HfO$_{2}$:La,F (P21/c monoclinic) with 12.5% cation-site La and 6.25% anion-site F, σ = 0, single SQS configuration, Hf$_{28}$La$_{4}$O$_{60}$F$_{4}$ / r2SCAN+rVV10 / average clamped static dielectric constant: 18.6 / smallest principal component of the clamped static dielectric tensor: 16.5 / intermediate principal static dielectric constant at constant strain: 18.3 / largest principal low-frequency dielectric constant, clamped (fixed strain): 21.0
α-quartz silica, Zr$_\text{Si}$-O$_\text{i}$ associate, spin magnetic moments of 1 and 0 μB in charge states -1 and -2, respectively, metastable in charge state -1 / r2SCAN + one-dimensional multiphonon theory with HSE06 coupling (remark: the repulsion is overstated; depends on where the coupling is taken; such values missed their lab check badly, and real capture can be far faster) / σ$_{n}$ (direct multiphonon, 300 K, q = -1): 1.4e-21 cm²
the aqueous cleavage of the Si-O bond of Si(OH)3-OAs(OH)2 (a cluster model of arsenic-doped oxide) by H3PO4 with H3O⁺, 3 further explicit waters, etchant at 1 mol/L, its parts already together, associative path / ωB97M-V/SMD//B3LYP-D4 (remark: this method missed its lab check) / ΔG‡ component at 25 °C from the electronic energy in vacuum: -47.8 kJ mol⁻¹ / implicit solvation contribution to the free energy barrier at 25 °C: 33.0 kJ mol⁻¹ / contribution of the zero-point energy change to the free energy of activation at 25 °C: 10.7 kJ mol⁻¹ / thermal enthalpy contribution to the Gibbs free energy of activation at 25 °C: -4.1 kJ mol⁻¹ / −TΔS contribution to ΔG‡ at 25 °C: 66.5 kJ mol⁻¹
Hdmap adsorbed on Al/Cu-terminated η2-CuAl(001) (axes b < c < a), Hdmap: 1-dimethylamino-2-propanol / r2SCAN+rVV10//rev-vdW-DF2 (remark: the same calculation in rev-vdW-DF2 missed its lab check) / energy of adsorption (negative = exothermic): -1.68 eV / formation energy ΔE$_{f}$ with respect to gaseous CH$_{4}$, H$_{2}$O, NH$_{3}$ and H$_{2}$: 3.40 eV
amorphous TiSi2O6, one CO2 molecule, at one cell's bottleneck, in a ring of 7 Si and 7 O atoms, centred 1.74 Å from the nearest atom of the undisturbed glass, closest contact C to O 2.56 Å / rev-vdW-DF2 on r2SCAN+rVV10 geometries (remark: not checked against measurements; a learned potential made the glass; for the intact gas, which may also react with the glass) / E$_{a}$ for permeation (highest transition state on the easiest route through the glass vs. the free gas): 1.10 eV / activation energy for diffusion, from the most stable site to the top of the easiest path through the glass: 1.59 eV
NH$_{3}$-assisted hydrolysis of the Si–O bond at Si(OH)$_{2}$-O in ring Si(OH)$_{2}$O(SiH$_{2}$O)$_{2}$, a cluster model of strained SiO$_{2}$, in aqueous solution, plus 3 explicit H2O, etchant conc. 1 M, proceeding associatively on a path other than the lowest found / LC-ωPBE-D3(BJ)/SMD//B3LYP-D4 (remark: this method missed its lab check) / Gibbs free energy barrier at 25 °C (largest rise from the reactants or any preceding minimum): 55.0 kJ mol⁻¹
h-BN-like GaN with 33.3% Gd substitution on the cation sublattice, layers constrained to be planar, epitaxially strained to the (0001) plane of the wurtzite phase at +3% biaxial strain, single Ga$_{32}$Gd$_{16}$N$_{48}$ SQS / DFT-LDA (remark: not checked against measurements) / energy relative to the wurtzite film: 238.3 meV per formula unit
h-boron nitride (P6$_{3}$/mmc), C$_\text{B}$-C$_\text{B}$ associate, at the measured lattice, charge +1, spin 1/2, about C2v symmetry, nucleus: N with 1 C at 1.39 Å and 2 B at 1.47 to 1.48 Å, 1.39 Å from the atom with the most spin, mean of 2 alike / HSE06 hybrid DFT / a$_{iso}$(¹⁴N): -3.41 MHz / ¹⁴N anisotropic hyperfine constant b (A∥ = a + 2b): 1.81 MHz / ¹⁴N NQCC: 2.67 MHz / η$_{EFG}$: 0.20 / Voronoi spin population of the atom: 0.031 electrons / s-projected spin magnetization within the atom's PAW sphere: -0.001 electrons
MgZnO2 (Pmc21) with Si on 12.5% of the Mg sites (2.6×10²¹ cm⁻³), ordered alloy, periodic array of neutral dopants, at the undoped r2SCAN lattice, no spin-orbit coupling / r2SCAN meta-GGA (remark: not checked against measurements; the Fermi level is uncertain) / Fermi level position above the CBM: 2.080 eV
wurtzite aluminum nitride (P6$_{3}$mc), C$_\text{N}$-Zn$_\text{Al}$ associate, lowest-energy configuration for each charge state / DD-r2SCAN (remark: the spin is unsure; not checked against measurements) / V$_{rel}$ (q = 0): 7.1 Å3 / strain derivative of the formation energy in charge state 0 under tensile biaxial strain in the (001) plane: -235 meV/% / strain derivative of the defect formation energy under uniaxial tension along [100], charge state 0: -84 meV/%
B-O hydrolysis step in the dissolution of borosilicate glass by liquid water (cluster model B(OH)$_{2}$-OSi(OH)$_{3}$), cluster-continuum, 1 added explicit waters, pure H2O, addition–elimination via an adduct / r2SCAN-D4/SMD//B3LYP-D4 (remark: this method missed its lab check) / Gibbs free energy of the reactant complex relative to the separated reactants at 25 °C: 6.6 kJ mol⁻¹ / Gibbs energy of activation Δ‡G for TS1 measured from the isolated reactants (formation of the B-O bond, 25 °C): 37.2 kJ mol⁻¹ / Gibbs free energy of the intermediate (adduct) relative to the separated reactants at 25 °C: 34.0 kJ mol⁻¹ / G(TS2) − ΣG(isolated reactants) for B–O bond breaking with 2 H transfers at 25 °C: 70.7 kJ mol⁻¹ / product-complex free energy at 25 °C, referenced to the free reactants: 10.3 kJ mol⁻¹
non-crystalline In–Ga–Zn oxide with [In]:[Ga]:[Zn] = 2:3:1, Ga atom (bonded to 4 O; 2.99 Å from the defect) at an O vacancy holding one H (charge -1; as H on metal; the missing O was bonded to 3 In; nearest metals In at 1.8 Å, In at 2.3 Å, In at 2.5 Å, Zn at 2.9 Å and Ga at 3.0 Å) / LAK on r2SCAN geometries (remark: such values missed their lab check; a learned potential made the glass; metals trap two of the electrons, and in HSE06 such forms are almost never as stable as charge +1) / ⁷¹Ga quadrupolar coupling constant C_Q: 17.7 MHz
A-lanthanum oxide, Cr$_\text{La}$, net spin moment: 5 μB for charge -2, 4 μB for charge -3 / r2SCAN meta-GGA (remark: one charge is never the lowest (negative U); the spin is unsure; it has rearranged away from the named sites; such energies were too low in their lab check) / vertical absorption energy for exciting an electron from the defect at charge -3 to the conduction band: 1.14 eV
tetragonal rutile tin dioxide, Al$_\text{Sn}$-In$_\text{Sn}$ associate, charge -1, spin 1/2, about Cs symmetry, nucleus: O with 1 Al at 2.06 Å, 1 Sn at 2.18 Å and 1 In at 2.31 Å, with the most spin / DD-PBE0 on HSE06 geometries / ¹⁷O A$_{iso}$: -51.3 MHz / electron–nuclear dipolar coupling constant T for ¹⁷O (A∥ = A$_{iso}$ + 2T): -131 MHz / electric quadrupole interaction constant eQV_zz/h of O-17: -13.6 MHz / Voronoi spin population of the atom: 0.897 electrons
bilayer of CdI$_{2}$-type ZnCl$_{2}$ on HfS$_{2}$ in parallel AbC BcA stacking (sites lettered from the bottom), stacking notation starts at the bottom, capitals mark anions, common in-plane lattice imposed on the layers / rev-vdW-DF2 (remark: not checked against measurements) / relative stacking energy (AbC AbC taken as zero): 10.00 meV per unit cell / interlayer distance between facing atomic planes: 3.104 angstrom / potential step ΔV (upper minus lower vacuum): 47.8 mV / in-plane rigid-layer mode frequency: 13.5 cm⁻¹ / out-of-plane rigid-layer mode frequency: 33.8 cm⁻¹
a-In-Ga-O (cation ratio In:Ga = 1:5), O atom (bonded to 3 Ga; 3.06 Å from the defect) at an O vacancy (charge 0; the missing O was bonded to 1 In and 2 Ga; nearest metals Ga at 1.5 Å, In at 1.8 Å, Ga at 2.3 Å, Ga at 3.2 Å and Ga at 3.4 Å) / r2SCAN meta-GGA (remark: not checked against measurements; a learned potential made the glass; with the core hole its sign may differ) / initial-state O 1s binding energy relative to the average for oxygen in the defect-free film: 0.38 eV / defect-induced initial-state shift in the O 1s binding energy of the same atom: 0.21 eV
TiN (titanium nitride) (Fm$\bar{3}$m), ordered substitutional alloy with Nb occupying 1/8 of the Ti sites, neutral Ti7NbN8 cell of symmetry Fm-3m, in tension along [100], other stresses relaxed / r2SCAN meta-GGA / volume strain ε$_{V}$ in tension at ε = 13.6%: 9.2 % / volume strain ε$_{V}$ in tension at ε = 15%: 10.1 % / volume strain ε$_{V}$ in tension at ε = 17.5%: 11.8 %
ZrSiO4 (I41/amd), N on O's site next to a vacancy of O, charge 0, spin 1/2, about Cs symmetry, nucleus: Zr with 7 O at 2.06 to 2.24 Å, 3.76 Å from the atom with the most spin / HSE06 hybrid DFT (remark: this charge is never the stable one; the isotropic part is numerically unsure by about 3 MHz; the isotropic part lacks core polarization) / smallest-magnitude principal value of the ⁹¹Zr hyperfine tensor: -14.9 MHz / ⁹¹Zr hyperfine interaction tensor eigenvalue of second-largest magnitude: -18.2 MHz / ⁹¹Zr principal hyperfine coupling constant of largest magnitude: -36.1 MHz
Si(100)-(2×1)-H phase with all dimers doubly occupied as H–Si–Si–H, band of the C-H stretch of CH bonded to two C (5 modes per cell) at the reacting site after the step Si-H* + SiPh(OMe)3 → Si-SiPh(OMe)2* + MeOH, 1.2 nm² supercell / rev-vdW-DF2 (remark: the product may have lower forms) / intensity-weighted mean harmonic frequency: 3084 cm⁻¹
Ti_3 cluster adsorbed on Ag(111), putative global minimum, unreacted with the surface / GGA-PBEsol (remark: the same calculation in r2SCAN+rVV10 missed its lab check) / average adatom–adatom binding energy per atom of the cluster, isolated-adatom reference (positive = attractive): 1.07 eV / E$_{detach}$ (one atom to an isolated adatom): 1.72 eV / E$_{f}$/atom, referenced to the bulk metal: 1.66 eV / E$_{b}$/n relative to isolated gas-phase atoms (positive = bound): 4.16 eV
wurtzite ZnO (P63mc), Ag on Zn's site next to Al on Zn's site, in its lowest form at each charge / HSE06 hybrid DFT (remark: not checked against measurements) / V$_{rel}$ (q = 0): 3.9 Å3 / strain derivative of the formation energy in charge state 0 under tensile biaxial strain in the (001) plane: -45 meV/% / strain sensitivity of the defect formation energy under [100] uniaxial tensile stress, signed minimum over orientations (q = 0): -24 meV/% / strain derivative of the defect formation energy for uniaxial stress along [100] (tensile strain positive), charge state 0, maximum over defect orientations: -6 meV/%
zinc-blende GaP (F-43m), Au on Ga's site, charge +1, spin 3/2, about Td symmetry, nucleus: Ga with 4 P at 2.36 Å, 7.7 Å from the atom with the most spin, mean of 12 alike / HSE06 hybrid DFT (remark: the ground state is unsure; the isotropic part lacks core polarization) / isotropic hf interaction constant a of ⁶⁹Ga: 0.68 MHz / axial hyperfine coupling constant b of ⁶⁹Ga (with A∥ = a + 2b): 0.63 MHz
a-In-Zn-O (cation ratio In:Zn = 1:2), O atom (bonded to 1 In and 3 Zn; 2.74 Å from the defect) at an O vacancy holding one H (charge +1; as H on metal; the missing O was bonded to 2 In and 2 Zn; nearest metals Zn at 1.9 Å, In at 2.1 Å, In at 2.2 Å, Zn at 2.7 Å and Zn at 3.4 Å) / HSE06 on r2SCAN geometries (remark: such values missed their lab check; a learned potential made the glass; includes a lasting rearrangement of the glass; the sign means little, as η is near 1) / ¹⁷O quadrupolar coupling constant C_Q: -1.96 MHz
W at the coherent interface of Ir(111) with Ru(0001), most stable site, one solute atom per 0.77 nm², matched at 1:1 surface cells, rotated by 0°, Ru strained by 0.5% and 0.5% / r2SCAN meta-GGA (remark: an idealized interface, with no sites tried inside the Ru) / shortest W–Ir interatomic distance involving the solute: 2.69 angstrom / Bader charge of the W solute: 1.35 e / atomic volume of the W solute (Voronoi): 14.0 Å3